Within r²SCAN+rVV10//rev-vdW-DF2, CNC(CH2)NC on Ni(111) (remark: the same calculation in rev-vdW-DF2 missed its lab check) is found to have an E_form (ref. CH4(g), NH3(g), H2(g)) of 7.12 eV.
the third transition state in the aqueous cleavage of the Si-Ge bond of SiH2F-GeH3 (a cluster model of SiGe) by water (3 further explicit waters, in pure water, associative path; at this point: 2 H transfers) was studied in B3LYP-D4/C-PCM, where its Si–Ge distance to the leaving group equals 4.139 Å and its unsigned wavenumber of the imaginary mode equals 1058 1/cm.
HF-treated amorphous HfO2 with 6.7 HF/nm² adsorbed on a surface that started with 6.7 OH/nm² (1.20 nm² surface cell) was studied in r²SCAN+rVV10 (remark: a rebuilt layer, which a real surface needn't reach; one patch of a glass that a learned potential made), where its slab VBM vs. vacuum equals -6.66 eV and its CBM of the slab vs. vacuum equals -2.21 eV.
Within r²SCAN with HSE06 band edges, Zn in an interstitial position (Zn_i) in YAG (Al5Y3O12) (Ia-3d) (each chemical potential set to the energy per atom of the pure element) (remark: a lower state may be missing; not checked against measurements) is found to have an E_form (EF at midgap) of 3.12 eV and a stable charge state q at midgap EF of 2 e.
Within LAK on r²SCAN geometries, an In atom (neighbours O at 2.13, 2.19, 2.20, 2.23 and 2.32 Å; nearest metal In at 3.06 Å; 1.85 Å from the defect) with the most spin in its sphere at an O vacancy (charge +1; the missing O was bonded to 3 In; nearest metals In at 1.9 Å, In at 2.0 Å, In at 2.1 Å, In at 3.5 Å and In at 3.8 Å) in amorphous In-Zn oxide (In:Zn = 5:1) (remark: not checked against measurements; a learned potential made the glass; it may ionize in a larger cell; the isotropic part lacks core polarization; this form is never the stable one in HSE06) is found to have a Fermi contact term for ¹¹⁵In of 1298 MHz, a principal value of A(¹¹⁵In) with the smallest magnitude of 1252 MHz, an intermediate-magnitude principal value of the ¹¹⁵In hyperfine tensor of 1254 MHz and a ¹¹⁵In hyperfine interaction along the principal axis of strongest coupling of 1386 MHz.
An H atom (of a hydroxyl; nearest O at 0.984 and 1.88 Å; its O has Zn at 1.94 Å (which has 4 O), Zn at 2.03 Å (3 O), Zn at 2.10 Å (4 O)) at interstitial H (charge -1; as a hydroxyl; nearest metals Zn at 2.6 Å, Zn at 2.6 Å, Zn at 2.6 Å, Zn at 2.7 Å and Zn at 2.7 Å) in Ga-Zn-O in the amorphous phase (Ga:Zn at. ratio 2:1) was studied in LAK on r²SCAN geometries (remark: such values missed their lab check, which had only other elements; a learned potential made the glass; metals trap two of the electrons, and in HSE06 such forms are almost never as stable as charge +1; includes a lasting rearrangement of the glass), where its ²H NMR quadrupolar coupling parameter C_Q equals 0.235 MHz and its asymmetry parameter of the nuclear quadrupole interaction equals 0.01.
An O atom (bonded to 1 In and 2 Ga; 2.91 Å from the defect) at interstitial H (charge -1; as H on metal; nearest metals Ga at 1.7 Å, Zn at 1.7 Å, Ga at 3.0 Å, In at 3.3 Å and Ga at 3.4 Å) in amorphous InGaZnO4 was studied in LAK on r²SCAN geometries (remark: such values missed their lab check; a learned potential made the glass; the structure isn't a minimum in HSE06; usually not the lowest form at this charge), where its ¹⁷O QCC (C_Q) equals 5.25 MHz.
Within transition-state theory with Eckart tunneling on r²SCAN-D4//ωB97X-D3(BJ), the gas-phase protolysis Rh(CH2CHCH2)(CO)2 + HCOOH → Rh(HCOO)(CO)2 + CH3CHCH2 (remark: the same calculation in ωB97M-V missed its lab check on rates; part of the path wasn't followed, so the barrier may be higher) is found to have a log₁₀ of the rate coefficient in cm³ molecule⁻¹ s⁻¹ at 100 °C in the high-pressure limit of -20.1, a log₁₀ of the rate coefficient in cm³ molecule⁻¹ s⁻¹ at 200 °C in the high-pressure limit of -19.1, a log₁₀ of the rate coefficient in cm³ molecule⁻¹ s⁻¹ at 300 °C in the high-pressure limit of -18.4 and a log₁₀ of the rate coefficient in cm³ molecule⁻¹ s⁻¹ at 400 °C in the high-pressure limit of -17.8.
A surface O atom (bonded to H and 2 Al; donating an H bond to Br; 2.4 Å below the adsorbate-free surface's top heavy atom) beside reacted HBr (split into Br (with no bond to the surface) and H (on O)) on amorphous Al2O3 with a surface OH density of 7.2 nm⁻² (coverage = 0.90/nm2) was studied in r²SCAN on r²SCAN+rVV10 geometries (remark: one small patch, and a learned potential made the glass; the surface is metastable, as it has a lower form; other products may be lower), where its ground-state Bader charge of O equals -1.54 e and its QTAIM charge of O in the presence of the core hole, including the hole's charge equals -0.92 e.
Within optB88-vdW//rev-vdW-DF2, C–H bond scission in adsorbed ethylcyclopentadienyl to give cyclo[C(CHCH3)CHCHCHCH]* + H* on Ir(111) (remark: not checked against measurements) is found to have an energy of reaction with all species adsorbed separately of -0.50 eV.
Within HSE06 on r²SCAN geometries, an O atom (bonded to 1 In, 1 Ga and 1 Zn; 2.88 Å from the defect) at an O vacancy (charge 0; the missing O was bonded to 2 In and 1 Ga; nearest metals Ga at 1.6 Å, In at 1.7 Å, In at 2.2 Å, Zn at 3.8 Å and In at 3.9 Å) in amorphous oxide with a metal composition of In:Ga:Zn = 2:1:1 (remark: such values missed their lab check; a learned potential made the glass) is found to have a ¹⁷O QCC (C_Q) of 4.71 MHz.
The (102) surface of PtSi (Pnma) (outer planes as cut: Si/Si/Pt/Si at depths of 0.0/0.1/0.3/0.4 Å, axes: 5.7 × 3.6 × 6.0 Å) was studied in optB88-vdW//rev-vdW-DF2 (remark: not checked against measurements), where its surface energy γ (at mid-range chemical potentials) equals 1.83 J/m².
a shorted capacitor of wurtzite AlN (0001) between NiAl(110) electrodes (8 cation planes thick, CsCl-type NiAl strained to fit the film, abrupt single-domain model) was studied in RPBE on r²SCAN+rVV10 geometries (remark: the same calculation in r2SCAN+rVV10 missed its lab check; the electrode is strained by up to 6.0%; includes any change in the interface's bonding), where its change in the interfacial barrier EC − EF on ferroelectric switching (P away from minus toward the electrode) equals -0.45 eV.
the (11-20)-plane 180° domain wall of wz-Al0.167Ga0.833N ((11-20) armchair IDB, one 240-site random-alloy cell) was studied in r²SCAN+rVV10, where its monodomain lattice parameter a equals 3.164 Å and its c-axis length of the single-domain crystal equals 5.145 Å.
The reaction C2H5O* → C2H4 + O* + H* at a full inhibitor layer of ethanol (bound by EtOH + OH* → C2H5O* + H2O; 4.1 per nm²) on OH-terminated amorphous TiO2 (4.1 OH nm⁻²) (1.46 nm² supercell) was studied in transition-state theory on rev-vdW-DF2//r²SCAN+rVV10 (remark: r2SCAN+rVV10 missed its lab check on layers' densities and losses; one patch of a glass that a learned potential made; the loss may only thin the layer), where its log10 of the site-normalised net rate (s⁻¹) at 150 °C, parallel reactions not considered equals -4.9, its log10 of the site-normalised net rate (s⁻¹) at 250 °C, parallel reactions not considered equals -1.6, its log10 of the site-normalised net rate (s⁻¹) at 350 °C, parallel reactions not considered equals 0.6 and its log10 of the site-normalised net rate (s⁻¹) at 450 °C, parallel reactions not considered equals 2.3.
Within DD-PBE0 on HSE06 geometries, As substituting for Si paired with H in an interstitial position (As_Si–H_i) in α-quartz SiO2 (defect charge +1, electron spin 1/2, point symmetry ~C1) (remark: this charge is never the stable one) is found to have a N↑ − N↓ summed over all As atoms of 0.42 electrons, a N↑ − N↓ summed over all H atoms of 0.01 electrons, a N↑ − N↓ summed over all O atoms of 0.56 electrons and a N↑ − N↓ summed over all Si atoms of 0.01 electrons.
Within r²SCAN ΔSCF on r²SCAN+rVV10 geometries, a B atom (in B2H5; bonded to 4 H and B) of the adsorbed product of the step Si-H* + B2H6 → Si-B2H5* + H2 on H-terminated Si(100)-(2×1) (one H per dimer atom) (coverage = 0.85/nm2) (remark: not checked against measurements; the product may have lower forms; less sure, as electrons probably drifted into a level that the hole pulls down) is found to have a B 1s binding energy shift relative to B bonded to 4 H and B in gas-phase B2H6 of -2.07 eV and a final-state contribution to the B 1s core-level shift relative to B bonded to 4 H and B in gas-phase B2H6 of -2.37 eV.
The reaction SiMe3(OMe) → SiMe3* + OMe* (SiMe3(OMe) = methoxytrimethylsilane) on pristine W(110) (1.13 nm² supercell) was studied in RPBE//r²SCAN+rVV10 (remark: r2SCAN+rVV10 missed its lab check on barriers), where its activation barrier from the adsorbed state equals 0.82 eV and its ΔE‡ relative to the separated reactants equals 1.25 eV.
A free-standing 1.14 nm thick (110) film of NiSi2 (Fm-3m) (6 atomic layers) was studied in r²SCAN (remark: this method missed its lab check on elements' work functions), where its WF equals 4.62 eV.
SiMe4 adsorbed on a free sheet of graphene (not dissociated, surface concentration 0.77E14 cm-2) was studied in rev-vdW-DF2//r²SCAN+rVV10 (remark: not checked against measurements), where its E_ads (negative for stable adsorption) equals -0.33 eV.
wurtzite GaN doped with 16.7% Sc on the cation sites ((0001) layer, 0% biaxial strain, one quasi-random Ga40Sc8N48 structure, lowest polarization-inversion path found with no constraint on the path, 48 formula units) was studied in LDA (remark: not checked against measurements), where its polarization reversal barrier equals 104.1 meV per formula unit.
Within harmonic transition-state theory on RPBE//rev-vdW-DF2, the elementary step cyclo[C(CH2CH3)CH2CH2CH2CH2CH]* → cyclo[C(CH2CH3)CH2CH2CH2CHCH]* + H* on the Ru(10-11) surface is found to have a log10 of the site-normalized backward rate constant in s⁻¹ at unit coverages, 300 °C of 5.9 and a log10 of the probability of reaction per surface impingement from the gas at 300 °C of -8.5.
Within scalar-relativistic LDA, the He + Ge system (two neutral atoms in free space) (state: lowest found, energy reference: free atoms) (remark: not checked against measurements) is found to have an interaction potential at an internuclear distance of 1.3 Å of 2.865 eV, an interaction potential at an internuclear distance of 1.4 Å of 1.784 eV, an interaction potential at an internuclear distance of 1.5 Å of 1.094 eV, an interaction potential at an internuclear distance of 1.6 Å of 0.650 eV, an interaction potential at an internuclear distance of 1.8 Å of 0.177 eV and an interaction potential at an internuclear distance of 2 Å of -0.013 eV.
Within r²SCAN, Cl bound to the Ru vacancy in AlRu (Pm-3m) (Cl coordination: 8 Al + 3 Ru) is found to have a shortest Cl-Al interatomic distance of 2.42 Å, a shortest Cl-Ru interatomic distance of 2.64 Å and a distance from Cl to the nearest ideal Ru lattice site (vacant) of 0.46 Å.
TiGeSb (P4/nmm) (at the r2SCAN equilibrium geometry) was studied in HSE06 + Boltzmann transport with a constant relaxation time (remark: the same calculation in r2SCAN missed its lab check on Hall coefficients for a constant mean free path; a component's sign depends on the scattering that is assumed; so anisotropic that a polycrystal's value can lie far from the mean), where its ordinary Hall coefficient R0 at 295 K in a weak field parallel to a (negative for electron-like carriers) equals -0.756 ×10⁻¹⁰ m³/C, its initial slope dρ_H/dB of the ordinary Hall resistivity at 295 K for B ∥ c (negative if electron-like) equals 2.41 ×10⁻¹⁰ m³/C and its directional mean of the ordinary Hall coefficient for ωcτ ≪ 1 at 295 K (RH < 0 for electrons) equals 0.298 ×10⁻¹⁰ m³/C.
Within PBEsol ΔSCF on HSE06 geometries, a C atom (bonded to 1 H at 1.08 Å and 3 Si at 1.86 to 1.87 Å; bonded to the added H; 3.9 Å into the 4H-SiC from the interface at the Si face (0001) of 4H-SiC) at a Si vacancy with added 4 H (charge 0; 3.2 Å into the 4H-SiC from the interface at the Si face (0001) of 4H-SiC) in a stack of SiO2/4H-SiC stack with (0001) and (000-1) interfaces (remark: atoms' shifts narrowly missed their lab check; one small model of the interface) is found to have a change in the same atom's C 1s binding energy on introducing the defect of 0.01 eV, an initial-state contribution to the C 1s core-level shift relative to the same atom without the defect of -0.24 eV and a screening part of the defect-induced C 1s core-level shift (same atom, with vs. without the defect) of 0.25 eV.
the Ar + In system (two neutral atoms in free space) (b = 0 trajectory on the lowest electronic state found, as a function of relative translational energy) was studied in scalar-relativistic CCSD(T) (remark: not checked against measurements), where its apsis of the collision at 1 eV equals 2.413 Å, its apsis of the collision at 3 eV equals 2.081 Å, its apsis of the collision at 10 eV equals 1.729 Å, its apsis of the collision at 30 eV equals 1.423 Å, its apsis of the collision at 100 eV equals 1.092 Å and its apsis of the collision at 300 eV equals 0.825 Å.
The reaction C3H8(g) → CH(CH3)2* + H* (dissociative adsorption; CH(CH3)2 goes to the Si atom and H to the C atom) at an atom of a step's edge and the lower terrace's nearest (bare C and bare Si) on stepped 4H-SiC(0001) surface with bilayer steps, H-terminated except at the reaction site (2.62 nm² surface cell) was studied in RPBE//r²SCAN+rVV10 (remark: not checked against measurements), where its adsorption energy of the reactant before it reacts (negative values mean binding) equals 0.18 eV and its reaction energy ΔE, separated reactants → product equals -1.07 eV.
The reaction Ge-O + H2O → Ge-OH + H-O of one molecule with one Ge-O bond in a-GeO2 (in the pre-reactive complex for attack at Ge in 4-fold O coordination, at a typical 1.75 Å bond to a leaving O that links 2 Ge at an angle of 122°) was studied in r²SCAN+rVV10 (remark: a learned potential made the glass; other bonds change too), where its separation between the Ge under attack and the departing O equals 1.75 Å, its distance between the attacked Ge and the O of the molecule equals 3.20 Å, its O–H distance (O from the molecule, H the transferred atom) equals 0.98 Å and its distance of the transferred hydrogen atom from the leaving oxygen atom equals 3.40 Å.
the aqueous cleavage of the Si-O bond of Si(OSiH3)F2-OSiH3 (a cluster model of SiO2) by HCl (3 further explicit waters, etchant at 1 mol/L, its parts already together, associative path) was studied in ωB97M-V/C-PCM//B3LYP-D4 (remark: this method missed its lab check; the change with temperature is unreliable), where its log10 of the Eyring rate constant per bond (s⁻¹) at 80 °C and 1 M preassociated etchant equals -3.1.
the gas-phase reaction VEt4 + NH3 → VEt3(NH2) + C2H6 was studied in r²SCAN-D4//PBE0-D3(BJ) (remark: not checked against measurements; the barrier from the reactants' complex may be much higher), where its ΔH^‡ at 298 K for one step, referenced to isolated reactants equals 58.3 kJ/mol.
Sn–O bond cleavage in Sn(OH)3-OSn(OH)3 (a cluster model of SnO2) by F⁻ in aqueous solution (no further explicit waters, etchant at 1 mol/L, a path on which the metal first binds the new group) was studied in r²SCAN-D4/SMD//B3LYP-D4 (remark: this method missed its lab check; the change with temperature is unreliable; the metal has fewer neighbors than in many solids, so may react far more easily than its film; the metal may hold too few waters; with so few waters the separated reactants lie too high, so the etchant seems too reactive; ωB97M-V's barriers on metals are below measured ones; forms with a further bridge, which can be much lower, were left out), where its base-10 logarithm of the per-bond Eyring rate in s⁻¹ at 80 °C and an etchant concentration of 1 mol L⁻¹ equals -2.7.